{"formula": "(110)-oriented tetragonal PbSnTe2 surface", "sg": "P4/mmm, No. 123", "case": "top layer PbSnTe2, then PbSnTe2", "xc": "r2SCAN+rVV10", "surface energy [J/m2]": 0.33}
{"formula": "monoclinic RbSb2", "sg": "C2/m, No. 12", "case": "point defect C_Sb, 4i site, fractional coordinates 0.1, 0, 0.61, growth regime where this defect forms most readily", "xc": "r2SCAN+rVV10 with HSE06 band edges", "formation energy with Fermi level at valence band top (charge +1) [eV]": 3.44, "formation energy with Fermi level at valence band top (charge 0) [eV]": 3.53, "formation energy with Fermi level at valence band top (charge -1) [eV]": 4.07}
{"formula": "rhombohedral YBiO3", "sg": "R3c, No. 161", "case": "point defect Sn_Bi, at the allowed chemical potentials that minimize its formation energy", "xc": "r2SCAN with HSE06 band edges", "formation energy with Fermi level in mid gap [eV]": 1.28}
{"formula": "Ba3Al3As5", "sg": "R-3c", "case": "O on As's site, site 18e at 0.63 0 0.25, in the growth that favours it most", "xc": "r2SCAN+rVV10 with HSE06 band edges", "formation energy with Fermi level at valence band top (charge +1) [eV]": 0.15, "formation energy with Fermi level at valence band top (charge 0) [eV]": 1.92, "formation energy with Fermi level at valence band top (charge -1) [eV]": 3.12}
{"formula": "chalcopyrite MgSiP2", "sg": "I-42d", "case": "(001) surface, ending in half a plane of P over MgSi, from the bulk band edges", "xc": "HSE06", "ionization energy [eV]": 6.15}
{"formula": "Zn3TeSe2", "sg": "Cc", "case": "Fe on Zn's site, site 4a at 0.03 0.41 0.02", "xc": "r2SCAN+rVV10 with HSE06 band edges", "zero phonon line (electron capture at charge +1) [eV]": 1.72, "relaxation energy (electron capture at charge +1) [eV]": 0.16, "mean phonon energy (electron capture at charge +1) [meV]": 21, "lower bound on the Huang Rhys factor (electron capture at charge +1)": 7.5, "classical barrier to nonradiative capture (electron capture at charge +1) [eV]": 3.85, "emission peak if radiative (electron capture at charge +1) [eV]": 1.56}
{"formula": "(110)-oriented cubic HfZr3O surface", "sg": "Pm-3m, No. 221", "case": "top layer a half layer of Zr, then HfZrO", "xc": "r2SCAN", "work function [eV]": 3.45}
{"formula": "(201)-oriented orthorhombic CoSi2 surface", "sg": "Cmce, No. 64", "case": "top layer Si, then Co2Si2", "xc": "r2SCAN", "surface energy [J/m2]": 1.78}
{"formula": "Cr0.619Mo0.381Si2", "sg": "P6222, No. 180", "case": "random solid solution", "xc": "HSE06", "calculated band gap [eV]": 1.15}
{"formula": "monoclinic HfO2", "case": "(Sn_Hf–Li_i) defect complex", "xc": "HSE06", "remark": "some electrons of Li_i(-1) may be the host's own", "binding energy (positive if they attract) (Fermi level at the conduction band's bottom) [eV]": 0.20}
{"formula": "(101)-oriented tetragonal Sr2GaNbO6 surface", "sg": "I4/m, No. 87", "case": "top layer a half layer of Ga, then O", "xc": "r2SCAN", "surface energy [J/m2]": 1.50}
{"formula": "Ge", "case": "migration of the C interstitial, diamond-cubic, neutral, unpaired electrons: 2", "xc": "HSE06", "migration barrier (in all three dimensions) [eV]": 0.58}
{"formula": "hexagonal Zr6FeTe2", "sg": "P-62m, No. 189", "xc": "r2SCAN", "nearest neighbours (Zr–Fe) [Å]": 2.62, "nearest neighbours (Zr–Te) [Å]": 2.99}
{"formula": "(011)-oriented orthorhombic MoMnAs2 surface", "sg": "Pmn21, No. 31", "case": "top layer As, then As and 2 Mn", "xc": "r2SCAN", "work function [eV]": 4.94}
{"formula": "MgZnS2", "sg": "Pna21", "case": "(110) surface, ending in ZnS over ZnS, from the bulk band edges", "xc": "HSE06", "ionization energy [eV]": 7.24}
{"formula": "(10-1)-oriented monoclinic LaMg3Rh surface", "sg": "P21/m, No. 11", "case": "top layer La, then 2 Mg", "xc": "r2SCAN", "surface energy [J/m2]": 0.80}